Relaxed structures from a DFT study of Si at the coincidence interface of Cu(111) with Ta-terminated rock-salt TaN(111)

They can include metastable forms and reference structures, such as a clean host or a free molecule. Learned potentials proposed many of the starting structures, and made any amorphous part.

A periodic cell (Cu90N27SiTa36), relaxed in r2SCAN with the first 31 atoms held:
154
Lattice="8.849 2.1896 0 -6.3207 6.5687 0 -0.1344 -0.0832 24.7872" pbc="T T T"
N 7.215 2.768 20.003
N 2.068 4.055 20.027
N 5.17 4.877 20.002
N -0.067 6.263 20.035
N 3.069 7.155 19.972
N 1.239 1.227 20.11
N 4.241 1.917 20.127
N -2.952 5.534 20.111
N -0.879 3.367 20.163
Ta 1.726 5.855 21.244
Ta 2.958 0.715 21.276
Ta 5.993 1.456 21.348
Ta 3.802 3.659 21.331
Ta 0.859 2.966 21.392
Ta -4.254 4.325 21.374
Ta -1.238 5.134 21.383
Ta -6.3 6.526 21.372
Ta -2.135 2.138 21.494
Cu 2.815 2.217 23.488
Cu 1.881 4.418 23.471
Cu -4.516 6.466 23.514
Cu 0.386 6.465 23.469
Cu 2.893 6.743 23.49
Cu -1.986 6.762 23.5
Cu 0.352 1.827 23.629
Cu 7.64 2.165 23.6
Cu 5.226 2.514 23.591
Cu -0.539 4.129 23.614
Cu -2.955 4.54 23.603
Cu 4.375 4.782 23.573
Cu -2.065 2.259 23.967
Cu 3.173 3.779 0.807
Cu -0.674 5.908 0.818
Cu 1.857 5.949 0.798
Cu 3.08 8.175 0.823
Cu 1.883 1.54 0.888
Cu 4.354 1.579 0.882
Cu 0.679 3.688 0.9
Cu -3.174 5.987 0.891
Cu 4.41 6.054 0.881
Cu 0.495 8.106 0.894
Cu -0.67 1.523 1.034
Cu -1.893 3.804 1.04
Cu 5.611 3.784 1.02
Cu 0.601 5.209 2.903
Cu 3.126 5.218 2.894
Cu 1.856 7.399 2.905
Cu 0.626 0.825 2.992
Cu 3.13 0.835 2.997
Cu -0.64 3.026 3.009
Cu 1.893 3.015 2.959
Cu 4.372 3.012 2.989
Cu 6.906 3.001 3.007
Cu -4.464 5.24 2.954
Cu -1.932 5.244 3.003
Cu 5.64 5.236 3.007
Cu -0.687 7.383 2.959
Cu -1.928 2.286 5.027
Cu 0.62 2.285 5.041
Cu 5.647 2.268 5.04
Cu 8.196 2.266 5.015
Cu -3.201 4.494 5.046
Cu -0.655 4.489 5.029
Cu 1.872 4.481 4.987
Cu 4.373 4.48 5.021
Cu 0.598 6.648 4.993
Cu 3.123 6.665 4.991
Cu 3.13 2.28 5.078
Cu -4.45 6.666 5.082
Cu -1.931 6.667 5.088
Cu -0.649 1.521 7.044
Cu 5.633 3.736 7.044
Cu 0.609 8.073 7.05
Cu 3.108 3.745 7.113
Cu -1.915 3.758 7.06
Cu 0.634 3.761 7.059
Cu -5.712 5.9 7.118
Cu -0.656 5.935 7.142
Cu 1.87 5.924 7.075
Cu 4.371 5.939 7.074
Cu 1.863 1.549 7.171
Cu 4.395 1.547 7.168
Cu -3.19 5.928 7.178
Cu 6.886 2.945 8.997
Cu -0.58 2.974 9.003
Cu 5.652 5.221 9.027
Cu 0.58 0.707 9.192
Cu 4.33 3.072 9.178
Cu -1.856 5.203 9.237
Cu 0.642 5.193 9.189
Cu 3.113 5.213 9.197
Cu 1.853 7.34 9.188
Cu -0.645 7.423 9.249
Cu 3.128 0.83 9.262
Cu 1.829 2.999 9.257
Cu -4.423 5.141 9.259
Cu -1.881 2.235 10.82
Cu 7.78 2.168 11.241
Cu 0.517 1.907 11.289
Cu 5.394 2.566 11.28
Cu -0.367 4.181 11.263
Si -2.722 4.471 11.301
Cu 4.54 4.882 11.285
Cu 2.982 2.272 11.368
Cu 2.055 4.477 11.384
Cu -4.346 6.471 11.356
Cu 0.505 6.503 11.386
Cu -1.867 6.767 11.362
Cu 2.979 6.793 11.387
Ta -1.958 2.373 13.293
Ta 0.22 0.166 13.452
Ta 5.989 1.515 13.526
Ta 1.013 3.079 13.534
Ta 3.91 3.728 13.54
Ta -4.076 4.555 13.476
Ta -1.154 5.261 13.531
Ta 3.095 0.877 13.574
Ta 1.817 5.948 13.669
N 5.707 3.342 14.65
N -0.342 1.835 14.743
N 1.445 7.805 14.683
N -2.407 3.968 14.783
N 3.645 5.5 14.778
N -4.502 6.197 14.833
N 2.615 2.49 14.938
N 0.398 4.636 14.917
N -1.616 6.896 14.951
Ta 2.247 4.327 15.986
Ta 0.22 6.495 16.007
Ta 7.257 2.793 16.134
Ta 3.016 7.159 16.139
Ta 1.219 1.201 16.192
Ta 4.463 2.177 16.152
Ta -0.873 3.364 16.214
Ta 5.222 4.899 16.151
Ta -2.943 5.572 16.221
N 3.094 0.88 17.187
N 1.02 3.051 17.268
N -1.098 5.27 17.264
N 3.743 3.783 17.447
N 1.73 5.866 17.503
N -0.295 7.977 17.482
N -0.025 -0.028 17.617
N -4.243 4.333 17.565
N -2.107 2.146 17.67
Ta -0.274 1.839 18.715
Ta 2.549 2.357 18.705
Ta 5.394 3.095 18.705
Ta -2.376 4.008 18.703
Ta 0.35 4.541 18.704
Ta -4.465 6.217 18.664
Ta -1.76 6.799 18.704
Ta 3.377 5.325 18.882
Ta 1.252 7.529 18.901

A periodic cell (Cu90N27SiTa36), relaxed in r2SCAN with the first 31 atoms held:
154
Lattice="8.849 2.1896 0 -6.3207 6.5687 0 -0.1344 -0.0832 24.7872" pbc="T T T"
N 7.215 2.768 20.003
N 2.068 4.055 20.027
N 5.17 4.877 20.002
N -0.067 6.263 20.035
N 3.069 7.155 19.972
N 1.239 1.227 20.11
N 4.241 1.917 20.127
N -2.952 5.534 20.111
N -0.879 3.367 20.163
Ta 1.726 5.855 21.244
Ta 2.958 0.715 21.276
Ta 5.993 1.456 21.348
Ta 3.802 3.659 21.331
Ta 0.859 2.966 21.392
Ta -4.254 4.325 21.374
Ta -1.238 5.134 21.383
Ta -6.3 6.526 21.372
Ta -2.135 2.138 21.494
Cu 2.815 2.217 23.488
Cu 1.881 4.418 23.471
Cu -4.516 6.466 23.514
Cu 0.386 6.465 23.469
Cu 2.893 6.743 23.49
Cu -1.986 6.762 23.5
Cu 0.352 1.827 23.629
Cu 7.64 2.165 23.6
Cu 5.226 2.514 23.591
Cu -0.539 4.129 23.614
Cu -2.955 4.54 23.603
Cu 4.375 4.782 23.573
Cu -2.065 2.259 23.967
Cu 3.167 3.789 0.807
Cu -0.679 5.917 0.816
Cu -5.775 5.996 0.819
Cu 1.852 5.959 0.796
Cu 1.877 1.551 0.889
Cu 4.348 1.59 0.884
Cu 0.674 3.7 0.904
Cu -3.178 5.998 0.889
Cu 4.404 6.064 0.877
Cu 0.488 8.117 0.894
Cu -0.675 1.535 1.037
Cu -1.898 3.813 1.038
Cu 5.604 3.795 1.018
Cu 0.594 5.229 2.904
Cu 3.118 5.235 2.892
Cu -4.473 5.257 2.949
Cu 1.849 7.418 2.901
Cu 0.616 0.841 2.994
Cu 3.119 0.853 2.998
Cu -0.648 3.044 3.011
Cu 1.885 3.032 2.961
Cu 4.364 3.029 2.989
Cu 6.895 3.019 3.01
Cu -1.942 5.261 3
Cu 5.632 5.253 3.004
Cu -0.696 7.399 2.958
Cu -1.94 2.309 5.028
Cu 0.608 2.306 5.042
Cu 5.635 2.287 5.043
Cu 8.183 2.289 5.021
Cu -3.214 4.516 5.042
Cu -0.663 4.515 5.023
Cu 1.86 4.504 4.989
Cu 4.362 4.501 5.018
Cu 0.592 6.68 4.992
Cu 3.111 6.688 4.985
Cu 3.121 2.304 5.079
Cu -4.464 6.688 5.079
Cu -1.946 6.692 5.084
Cu -0.666 1.554 7.05
Cu -1.927 3.79 7.05
Cu 5.616 3.76 7.042
Cu 0.614 3.785 7.061
Cu 3.093 3.77 7.113
Cu -5.727 5.928 7.116
Cu -0.661 5.977 7.111
Cu 1.854 5.956 7.077
Cu 4.352 5.966 7.067
Cu 0.598 8.11 7.074
Cu 1.856 1.578 7.162
Cu 4.382 1.573 7.181
Cu -3.21 5.954 7.173
Cu -0.623 3.017 9.017
Cu 6.865 2.999 9.018
Cu 5.644 5.258 9.011
Cu 0.571 0.764 9.166
Cu 4.306 3.098 9.189
Cu 0.607 5.222 9.166
Cu 3.101 5.238 9.177
Cu -1.852 5.258 9.175
Cu 1.851 7.377 9.206
Cu 3.111 0.84 9.27
Cu 1.801 3.032 9.258
Cu -4.439 5.163 9.269
Cu -0.653 7.463 9.268
Cu -1.932 2.314 10.841
Cu 7.728 2.214 11.248
Cu -0.34 4.203 11.25
Cu 0.458 1.929 11.285
Cu 5.353 2.658 11.314
Cu -2.726 4.581 11.297
Cu 4.497 4.973 11.283
Cu 2.924 2.303 11.362
Cu 2.067 4.534 11.377
Cu -4.385 6.5 11.353
Cu 0.515 6.523 11.386
Cu -1.86 6.863 11.372
Si 2.951 6.87 11.387
Ta -1.958 2.356 13.309
Ta 0.198 0.154 13.453
Ta 5.987 1.524 13.537
Ta 1.02 3.076 13.523
Ta 3.91 3.697 13.521
Ta -4.104 4.537 13.464
Ta -1.137 5.267 13.506
Ta 3.099 0.873 13.562
Ta 1.821 5.942 13.674
N -0.33 1.824 14.738
N 5.694 3.347 14.663
N -2.405 3.977 14.741
N 1.452 7.799 14.716
N 3.638 5.488 14.772
N -4.501 6.197 14.81
N 2.621 2.494 14.939
N 0.4 4.63 14.902
N -1.618 6.885 14.938
Ta 2.243 4.33 15.986
Ta 0.217 6.482 16.002
Ta 7.253 2.81 16.148
Ta 1.232 1.193 16.192
Ta 4.47 2.166 16.154
Ta -0.881 3.36 16.189
Ta 5.245 4.933 16.153
Ta -2.951 5.555 16.197
Ta 3.049 7.164 16.154
N 3.102 0.868 17.178
N 1.013 3.05 17.258
N -1.105 5.262 17.251
N 3.758 3.789 17.434
N 1.733 5.87 17.501
N -0.285 7.969 17.477
N -0.032 -0.025 17.615
N -4.232 4.332 17.591
N -2.108 2.153 17.681
Ta -0.27 1.845 18.716
Ta 2.55 2.358 18.697
Ta 5.397 3.084 18.701
Ta -2.368 4.011 18.709
Ta 0.35 4.539 18.7
Ta -4.469 6.221 18.662
Ta -1.756 6.799 18.7
Ta 3.377 5.321 18.884
Ta 1.252 7.526 18.902

A periodic cell (Cu91N27SiTa36), relaxed in r2SCAN with the first 31 atoms held:
155
Lattice="8.849 2.1896 0 -6.3207 6.5687 0 -0.1344 -0.0832 24.7872" pbc="T T T"
N 7.215 2.768 20.003
N 2.068 4.055 20.027
N 5.17 4.877 20.002
N -0.067 6.263 20.035
N 3.069 7.155 19.972
N 1.239 1.227 20.11
N 4.241 1.917 20.127
N -2.952 5.534 20.111
N -0.879 3.367 20.163
Ta 1.726 5.855 21.244
Ta 2.958 0.715 21.276
Ta 5.993 1.456 21.348
Ta 3.802 3.659 21.331
Ta 0.859 2.966 21.392
Ta -4.254 4.325 21.374
Ta -1.238 5.134 21.383
Ta -6.3 6.526 21.372
Ta -2.135 2.138 21.494
Cu 2.815 2.217 23.488
Cu 1.881 4.418 23.471
Cu -4.516 6.466 23.514
Cu 0.386 6.465 23.469
Cu 2.893 6.743 23.49
Cu -1.986 6.762 23.5
Cu 0.352 1.827 23.629
Cu 7.64 2.165 23.6
Cu 5.226 2.514 23.591
Cu -0.539 4.129 23.614
Cu -2.955 4.54 23.603
Cu 4.375 4.782 23.573
Cu -2.065 2.259 23.967
Cu 3.172 3.788 0.787
Cu -0.675 5.916 0.804
Cu -5.771 5.995 0.801
Cu 1.855 5.957 0.779
Cu 1.884 1.544 0.864
Cu 4.351 1.59 0.864
Cu 0.682 3.695 0.883
Cu -3.17 5.998 0.873
Cu 4.41 6.068 0.857
Cu 0.487 8.116 0.875
Cu -0.67 1.531 1.017
Cu -1.89 3.816 1.026
Cu 5.605 3.799 1
Cu 1.895 3.018 2.915
Cu 4.37 3.034 2.949
Cu 0.599 5.223 2.871
Cu 3.127 5.231 2.856
Cu -4.461 5.255 2.914
Cu -0.691 7.401 2.929
Cu 1.853 7.415 2.859
Cu 0.628 0.836 2.953
Cu 3.136 0.849 2.963
Cu -0.638 3.041 2.984
Cu 6.9 3.023 2.974
Cu -1.93 5.261 2.984
Cu 5.639 5.257 2.979
Cu 1.875 4.473 4.915
Cu 0.593 6.675 4.936
Cu 3.12 6.686 4.916
Cu -1.933 2.315 4.992
Cu 0.62 2.295 4.994
Cu 3.151 2.307 5.014
Cu 5.638 2.303 4.989
Cu 8.189 2.292 4.954
Cu -3.202 4.52 5.014
Cu -0.648 4.51 4.998
Cu 4.38 4.505 4.987
Cu -4.436 6.685 5.015
Cu -1.924 6.69 5.067
Cu 1.858 5.881 6.921
Cu -0.667 1.556 6.992
Cu 1.929 1.602 7.041
Cu -1.927 3.795 7.013
Cu 0.634 3.762 7.014
Cu 5.655 3.758 7.028
Cu -5.714 5.946 6.993
Cu 4.338 5.983 7.013
Cu 0.572 8.134 6.97
Cu 4.406 1.565 7.133
Cu 3.138 3.771 7.067
Cu -0.639 5.953 7.107
Cu -3.198 5.96 7.162
Cu 1.799 7.243 8.829
Cu 0.706 0.888 8.943
Cu 5.584 5.289 8.94
Cu -0.604 3.033 8.959
Cu 6.96 2.936 9.07
Cu 4.375 3.07 9.115
Cu 1.847 3.056 9.182
Cu -4.498 5.214 9.226
Cu -1.889 5.193 9.178
Cu 0.609 5.202 9.193
Cu 3.105 5.215 9.177
Cu -0.663 7.401 9.21
Cu 3.173 0.862 9.296
Cu 2.435 8.345 10.665
Cu -1.977 2.47 10.754
Cu 4.536 4.533 11.178
Cu 0.281 1.918 11.257
Cu 4.901 2.18 11.32
Cu -0.456 4.297 11.253
Cu -2.998 4.449 11.275
Cu 2.618 2.284 11.396
Cu 1.914 4.516 11.367
Cu -4.256 6.499 11.41
Cu -1.823 6.495 11.351
Cu 0.61 6.718 11.397
Cu 3.274 6.452 11.535
Si 7.043 2.633 11.61
Ta 0.156 0.141 13.389
Ta -1.952 2.388 13.368
Ta 0.98 3.053 13.544
Ta 3.832 3.723 13.515
Ta 3.115 0.879 13.573
Ta -4.073 4.555 13.576
Ta -1.136 5.253 13.551
Ta 5.991 1.528 13.658
Ta 1.787 5.92 13.725
N 5.646 3.374 14.674
N -0.342 1.794 14.775
N -2.397 3.986 14.814
N 3.631 5.479 14.795
N -4.533 6.239 14.797
N 1.488 7.804 14.775
N 0.39 4.607 14.937
N 2.608 2.481 14.951
N -1.645 6.862 14.981
Ta 2.24 4.309 15.984
Ta 0.202 6.464 16.017
Ta 1.241 1.201 16.205
Ta 4.476 2.157 16.182
Ta 7.23 2.801 16.172
Ta -0.883 3.361 16.233
Ta 5.232 4.916 16.176
Ta -2.979 5.582 16.218
Ta 3.095 7.167 16.169
N 3.101 0.88 17.203
N 1.019 3.05 17.279
N -1.124 5.265 17.274
N 3.75 3.784 17.451
N 1.745 5.876 17.494
N -0.286 7.953 17.494
N -0.038 -0.029 17.607
N -4.221 4.316 17.619
N -2.11 2.155 17.693
Ta -0.272 1.842 18.721
Ta 2.542 2.359 18.709
Ta 5.405 3.083 18.708
Ta -2.365 4.006 18.721
Ta 0.356 4.536 18.708
Ta -4.475 6.209 18.667
Ta -1.761 6.803 18.717
Ta 3.373 5.323 18.894
Ta 1.248 7.529 18.912

A slab (Cu91N27SiTa36), relaxed in r2SCAN with the first 31 atoms held:
155
Lattice="8.849 2.1896 0 -6.3207 6.5687 0 0 0 35.55" pbc="T T F"
N 3.069 7.155 13.028
N 7.215 2.768 13.059
N 2.068 4.055 13.083
N 5.17 4.877 13.058
N -0.067 6.263 13.091
N 1.239 1.227 13.166
N 4.241 1.917 13.184
N -0.879 3.367 13.219
N -2.952 5.534 13.167
Ta 1.726 5.855 14.301
Ta -3.363 7.284 14.332
Ta 0.859 2.966 14.448
Ta 3.802 3.659 14.387
Ta -1.238 5.134 14.439
Ta 4.595 6.515 14.43
Ta -0.328 8.025 14.405
Ta 2.549 8.716 14.428
Ta 6.714 4.328 14.551
Cu 2.815 2.217 16.544
Cu 1.881 4.418 16.527
Cu 0.386 6.465 16.525
Cu 2.893 6.743 16.546
Cu 5.226 2.514 16.648
Cu 4.375 4.782 16.629
Cu -4.516 6.466 16.57
Cu -1.986 6.762 16.557
Cu 0.352 1.827 16.685
Cu 7.64 2.165 16.657
Cu -0.539 4.129 16.67
Cu -2.955 4.54 16.66
Cu -2.065 2.259 17.023
Si -0.782 3.425 4.659
Ta -2.024 2.258 6.483
Ta 1.004 3.05 6.532
Ta -1.115 5.249 6.532
Ta 0.149 0.068 6.571
Ta 3.103 0.863 6.586
Ta 5.975 1.54 6.597
Ta 3.891 3.71 6.601
Ta -4.13 4.51 6.574
Ta 1.815 5.948 6.783
N -0.325 1.814 7.787
N 5.59 3.253 7.826
N -2.401 3.972 7.791
N -4.489 6.207 7.841
N 0.34 4.533 7.918
N 3.682 5.423 7.878
N 1.364 7.832 7.868
N 2.651 2.461 7.965
N -1.634 6.915 7.965
Ta 2.191 4.316 8.985
Ta 0.205 6.39 8.987
Ta 1.21 1.195 9.212
Ta 7.258 2.849 9.245
Ta -0.892 3.344 9.248
Ta 5.258 4.931 9.245
Ta -2.954 5.532 9.22
Ta 3.053 7.138 9.154
Ta 4.424 2.128 9.284
N 3.061 0.827 10.235
N 1.015 3.039 10.308
N -1.116 5.254 10.305
N 3.735 3.808 10.467
N 1.742 5.875 10.515
N -0.253 7.944 10.48
N 4.609 6.549 10.631
N 2.526 8.713 10.637
N 6.735 4.346 10.79
Ta 2.561 2.365 11.746
Ta 5.389 3.067 11.74
Ta 0.355 4.538 11.75
Ta -4.452 6.236 11.735
Ta -1.741 6.814 11.746
Ta -0.268 1.842 11.77
Ta -2.365 4.014 11.768
Ta 3.382 5.32 11.931
Ta 1.245 7.535 11.942
Cu 1.716 5.872 18.647
Cu 1.74 1.467 18.728
Cu 4.213 1.504 18.72
Cu 3.03 3.703 18.651
Cu -0.814 5.832 18.661
Cu -3.315 5.909 18.73
Cu 4.267 5.972 18.726
Cu 0.357 8.03 18.738
Cu 2.94 8.097 18.665
Cu 0.534 3.617 18.751
Cu -0.81 1.448 18.878
Cu -2.035 3.725 18.882
Cu 5.469 3.707 18.862
Cu 2.98 5.142 20.748
Cu 0.476 0.753 20.833
Cu 2.983 0.764 20.819
Cu 1.74 2.945 20.801
Cu 4.226 2.941 20.827
Cu 0.454 5.142 20.76
Cu -4.608 5.16 20.791
Cu -2.075 5.169 20.84
Cu -0.827 7.317 20.797
Cu 1.716 7.329 20.755
Cu 6.762 2.934 20.857
Cu -0.791 2.953 20.861
Cu 5.498 5.159 20.854
Cu 1.712 4.408 22.846
Cu 0.452 6.596 22.846
Cu 2.978 6.59 22.84
Cu -2.078 2.215 22.9
Cu 0.458 2.212 22.889
Cu 2.974 2.212 22.89
Cu 5.499 2.211 22.886
Cu 8.042 2.206 22.875
Cu -3.344 4.412 22.887
Cu -0.81 4.415 22.881
Cu 4.232 4.404 22.875
Cu -4.601 6.59 22.887
Cu -2.078 6.603 22.893
Cu -0.816 1.48 24.946
Cu -2.08 3.678 24.947
Cu 0.449 3.676 24.935
Cu 2.969 3.677 24.936
Cu 5.499 3.676 24.945
Cu -0.813 5.869 24.937
Cu 1.711 5.865 24.918
Cu 4.237 5.865 24.933
Cu 2.977 8.047 24.935
Cu 0.447 8.053 24.934
Cu 1.711 1.482 24.951
Cu 4.238 1.488 24.953
Cu -3.343 5.865 24.952
Cu 0.445 0.743 27
Cu 2.973 0.747 27.008
Cu -0.819 2.936 26.996
Cu 1.706 2.937 26.998
Cu 4.232 2.94 27.001
Cu 6.763 2.937 26.996
Cu -4.612 5.125 26.999
Cu -2.08 5.129 27.002
Cu 0.446 5.128 26.99
Cu 2.97 5.128 26.99
Cu 5.499 5.129 26.997
Cu -0.818 7.318 26.999
Cu 1.708 7.315 26.99
Cu -2.085 2.205 29.037
Cu 0.443 2.203 29.039
Cu 2.971 2.204 29.044
Cu 5.499 2.206 29.039
Cu 8.027 2.203 29.037
Cu -3.348 4.395 29.04
Cu -0.818 4.394 29.038
Cu 1.707 4.394 29.036
Cu 4.235 4.396 29.039
Cu -4.613 6.582 29.044
Cu -2.083 6.584 29.044
Cu 0.445 6.583 29.036
Cu 2.971 6.583 29.036

A slab (Cu91N27SiTa36), relaxed in r2SCAN with the first 31 atoms held:
155
Lattice="8.849 2.1896 0 -6.3207 6.5687 0 0 0 35.55" pbc="T T F"
N 3.069 7.155 13.028
N 7.215 2.768 13.059
N 2.068 4.055 13.083
N 5.17 4.877 13.058
N -0.067 6.263 13.091
N 1.239 1.227 13.166
N 4.241 1.917 13.184
N -0.879 3.367 13.219
N -2.952 5.534 13.167
Ta 1.726 5.855 14.301
Ta -3.363 7.284 14.332
Ta 0.859 2.966 14.448
Ta 3.802 3.659 14.387
Ta -1.238 5.134 14.439
Ta 4.595 6.515 14.43
Ta -0.328 8.025 14.405
Ta 2.549 8.716 14.428
Ta 6.714 4.328 14.551
Cu 2.815 2.217 16.544
Cu 1.881 4.418 16.527
Cu 0.386 6.465 16.525
Cu 2.893 6.743 16.546
Cu 5.226 2.514 16.648
Cu 4.375 4.782 16.629
Cu -4.516 6.466 16.57
Cu -1.986 6.762 16.557
Cu 0.352 1.827 16.685
Cu 7.64 2.165 16.657
Cu -0.539 4.129 16.67
Cu -2.955 4.54 16.66
Cu -2.065 2.259 17.023
Si -0.661 3.252 4.652
Ta 0.14 0.1 6.54
Ta -2.032 2.274 6.484
Ta 1.01 3.059 6.549
Ta -1.124 5.247 6.532
Ta 3.101 0.868 6.586
Ta 5.979 1.546 6.597
Ta 3.891 3.713 6.608
Ta -4.142 4.528 6.589
Ta 1.816 5.959 6.783
N -0.332 1.818 7.799
N 5.594 3.257 7.826
N -2.401 3.983 7.793
N -4.502 6.22 7.841
N 0.331 4.547 7.924
N 3.678 5.423 7.886
N 1.383 7.843 7.856
N 2.665 2.464 7.977
N -1.637 6.902 7.956
Ta 2.187 4.32 8.981
Ta 0.203 6.405 8.984
Ta 1.215 1.199 9.22
Ta 7.256 2.846 9.247
Ta 5.263 4.935 9.243
Ta -2.958 5.537 9.222
Ta 3.057 7.14 9.157
Ta 4.431 2.125 9.282
Ta -0.894 3.351 9.252
N 3.064 0.83 10.237
N 1.014 3.043 10.312
N -1.115 5.261 10.303
N 3.74 3.807 10.459
N 1.74 5.875 10.511
N -0.254 7.94 10.487
N 4.61 6.547 10.635
N 2.526 8.713 10.636
N 6.735 4.346 10.79
Ta 2.563 2.368 11.745
Ta 5.392 3.065 11.742
Ta -4.454 6.235 11.734
Ta -1.741 6.811 11.748
Ta -0.268 1.843 11.769
Ta -2.365 4.014 11.768
Ta 0.356 4.54 11.751
Ta 3.383 5.319 11.927
Ta 1.244 7.535 11.943
Cu 1.717 5.874 18.647
Cu 1.741 1.469 18.728
Cu 4.214 1.506 18.72
Cu 3.031 3.705 18.651
Cu -0.813 5.834 18.662
Cu -3.314 5.912 18.729
Cu 4.268 5.974 18.725
Cu 0.358 8.032 18.739
Cu 2.941 8.099 18.665
Cu 0.535 3.619 18.751
Cu -0.81 1.45 18.879
Cu -2.034 3.728 18.881
Cu 5.47 3.709 18.862
Cu 2.981 5.145 20.748
Cu 0.477 0.756 20.833
Cu 2.985 0.767 20.819
Cu 1.742 2.949 20.801
Cu 4.227 2.945 20.827
Cu 0.455 5.145 20.759
Cu -4.606 5.164 20.79
Cu -2.074 5.172 20.839
Cu -0.826 7.32 20.797
Cu 1.717 7.332 20.755
Cu 6.764 2.937 20.858
Cu -0.789 2.957 20.861
Cu 5.5 5.162 20.854
Cu 1.714 4.412 22.845
Cu 0.454 6.6 22.846
Cu 2.98 6.594 22.84
Cu -2.076 2.219 22.899
Cu 0.46 2.216 22.889
Cu 2.976 2.217 22.89
Cu 5.501 2.215 22.886
Cu 8.044 2.21 22.875
Cu -3.342 4.417 22.887
Cu -0.808 4.419 22.881
Cu 4.234 4.409 22.874
Cu -4.599 6.594 22.887
Cu -2.076 6.607 22.893
Cu -0.813 1.486 24.946
Cu -2.077 3.683 24.946
Cu 0.451 3.681 24.934
Cu 2.972 3.682 24.936
Cu 5.501 3.681 24.945
Cu -0.81 5.874 24.937
Cu 1.714 5.87 24.918
Cu 4.24 5.87 24.933
Cu 0.449 8.058 24.934
Cu 2.979 8.052 24.935
Cu 1.713 1.487 24.951
Cu 4.24 1.493 24.953
Cu -3.34 5.87 24.952
Cu 0.447 0.749 27
Cu 2.975 0.753 27.008
Cu -0.816 2.942 26.996
Cu 1.709 2.943 26.998
Cu 4.235 2.945 27.001
Cu 6.765 2.943 26.996
Cu -4.61 5.131 26.999
Cu -2.077 5.135 27.001
Cu 0.449 5.133 26.99
Cu 2.973 5.134 26.99
Cu 5.502 5.135 26.997
Cu -0.816 7.324 26.999
Cu 1.71 7.321 26.99
Cu -2.082 2.211 29.037
Cu 0.446 2.209 29.039
Cu 2.973 2.211 29.044
Cu 5.502 2.212 29.039
Cu 8.03 2.21 29.037
Cu -3.345 4.401 29.04
Cu -0.815 4.4 29.038
Cu 1.71 4.4 29.036
Cu 4.238 4.402 29.038
Cu -4.61 6.588 29.044
Cu -2.08 6.591 29.044
Cu 0.448 6.589 29.036
Cu 2.974 6.589 29.036
